DFT results

Crystal	Symmetry	System	experimental value	Functional	Remark	Result
Zr2CrTiMn2	Cmcm, #63	-	-	DFT-PBEsol	-	volumetric mass density 7.243 g/cm^3; mean nearest-neighbour (NN) spacing 2.616 angstrom; lattice parameter a 5.034 angstrom; cell length b 8.905 angstrom; cell length c 8.023 angstrom; average distance between Mn and its 12 nearest neighbours 2.731 angstrom
Ca2Mg3Y	P4/mmm, #123	Zn(Mg) center (14-fold site), 1/12 substitution	-	hybrid DFT (HSE06)	-	substitutional energy -0.29 eV
CsRbOsO4	I-4, #82	-	-	DFT (LDA)	-	incompressibility 20 GPa
MgYPdAu(110) surface	F-43m, #216	11.9 Å thick film	-	DFT (r2SCAN)	-	WF 3.36 eV
Y2PtGa2(010) surface	C2/m, #12	8.5 Å thick film	-	vdW-DF3-opt2	doubtful: the cells may differ in a second way, such as a distortion that only some of them made, so their differences needn't come from the stated change	electronic DOS in a window of about ±0.2 eV centered on the Fermi energy 0.666 states/eV per atom
Hf3Zr2Ge3	P63/mcm, #193	Ga(Ge) center, 1/12 substitution	-	hybrid DFT (HSE06)	-	electronic DOS in a window of about ±0.4 eV centered on the Fermi energy 0.372 states/eV per atom
PtS2(001) surface	Fd-3m, #227	7.5 Å thick film	-	hybrid DFT (HSE06)	doubtful: it includes the strain energy of another functional's geometry	surface energy σ 0.90 J m⁻²
orthorhombic CuGeO3	Pmma, #51	Te(Ge) center, 1/6 substitution	-	MS-PBEl	not the ground state	calculated energy of the lowest unoccupied state relative to the highest occupied state 0.000 eV
Sc4SSe5	C2/m, #12	S(Se)^{0} center (site 1 of 3), 30-atom cell, chemical potentials of the pure elements	-	DFT (LDA)	doubtful: it includes the strain energy of another functional's geometry	formation energy -0.39 eV
CaPt2AlGe	P4/nmm	(100) surface, 8.2 Å film	-	DFT-PBEsol	-	WF 3.96 eV
NiSe	R-3m, #166	-	NiSe (phase not stated): formation enthalpy -74.9 kJ/mol (298 K)	rVV10	-	ΔE_f -0.23 eV per atom
TiMo4(0001) surface	R-3m, #166	4.5 Å thick film	-	HLE17	-	electronic DOS in a window of about ±0.2 eV centered on the Fermi energy 1.334 states/eV per atom
SnPtGe	F-43m	neutral Ge-on-Sn antisite, 24-atom cell, from the pure elements	-	DFT (r2SCAN)	-	formation energy 0.28 eV
AgAl3AsPTe2	I212121, #24	-	-	DFT (r2SCAN)	-	directionally averaged hole effective mass (harmonic mean) 0.669 m_0; energy of mixing ΔE_mix (reference states: AgAl3As2Te2 and AgAl3P2Te2, both in space group P-4m2) 0.637 meV per atom
Ag2CdGeS4	Pmn21, #31	As(S) center (site 2 of 3), 1/16 substitution	-	DFT-PBEsol	-	substitutional energy 1.55 eV
Sr2RuRhO6	R-3, #148	Na(Sr) center, 1/6 substitution	-	DFT (r2SCAN)	-	electronic DOS in a window of about ±0.4 eV centered on the Fermi energy 0.392 states/eV per atom; spin polarization around the Fermi energy -5.99 %; net magnetic moment of the simulation cell (spin only) 9.762 μ_B; maximum local spin moment 1.814 μ_B
Mg3Y3CuGe2(10-10) surface	P-62m, #189	18.6 Å thick film	-	DFT-PBEsol	-	WF 3.07 eV
V3Rh5	Amm2, #38	Va(V)^{0} center (site 1 of 3), 32-atom supercell	-	DFT (r2SCAN)	-	average outward displacement of the defect's nearest neighbors -0.022 angstrom; largest displacement of a host atom 0.116 angstrom
K3NaH4S4	P1, #1	-	-	evGW0@r²SCAN	-	calculated bandgap 6.05 eV
HfTaC2(110) surface	P4/nmm, #129	4.5 Å thick film	-	r²SCAN+SOC	doubtful: it includes the strain energy of another functional's geometry	surface energy σ 1.93 J m⁻²
In2Ga2B4AsP7	P1, #1	-	-	MACE-MPA-0+D3(BJ) (machine-learned potential)	-	polycrystalline longitudinal sound velocity 5.763 km s⁻¹; transverse sound velocity v_t of the polycrystalline aggregate 2.974 km s⁻¹; Debye temperature from elastic constants 389.3 K
In2PBi(110) surface	I-42d, #122	8.9 Å thick film	-	DFT (r2SCAN)	-	ionisation energy 4.81 eV
Ag2SeO4(001) surface	Fddd, #70	15.7 Å thick film	-	hybrid DFT (HSE06)	-	ionisation energy 7.37 eV
Al8As3PSb4	C2, #5	-	-	DFT-PBEsol	doubtful	CBM effective mass 0.32 m_0